* reaction Ir(cyclo[CH2CHCHCHCHCH])(MeCp)* → Ir(MeCp)* + cyclo[CH2CHCHCHCHCH]* on Ir(211): harmonic transition-state theory on RPBE//rev-vdW-DF2 (remark: an earlier saddle may be higher) log₁₀(k_−1/s⁻¹), reverse step, per site with θ = 1 for each reacting adsorbate, T = 300 °C 4.2
* amorphous phase of HfO2, one H2O molecule, at the minimum-energy site of one simulation cell, centre 2.08 Å from the closest atom of the guest-free glass, closest contact H···O = 1.43 Å: r2SCAN+rVV10 (remark: not checked against measurements; a learned potential made the glass; bonds of the glass change; for the intact gas, which may also react with the glass) insertion energy (from the gas phase, negative when bound) -0.90 eV, vibrational zero-point contribution to the solution energy E_sol 0.10 eV
* calcium-doped tetragonal HfO2 (space group P42/nmc) with Ca on 3.12% of its cation sites and compensating vacancies on 1.56% of its O sites, in-plane cell vectors of the polar phase's (111) plane scaled by +2% biaxial strain, own orientation of lowest energy, one special quasi-random Hf31CaO63 cell: GGA-PBEsol (remark: not checked against measurements; the tetragonal cell is distorted, and is tetragonal only on average) theoretical band-gap energy (counting any defect levels) 4.1 eV
* an isolated pair of neutral Mg and Y atoms, lowest electronic state found, positive if the Y end is positive: scalar-relativistic r2SCAN dipole at 0.5 Å internuclear separation 4.04 D, dipole at 0.6 Å internuclear separation 2.38 D, dipole at 0.7 Å internuclear separation 3.67 D, dipole at 0.8 Å internuclear separation 3.57 D, dipole at 0.9 Å internuclear separation 3.31 D, dipole at 1 Å internuclear separation 4.14 D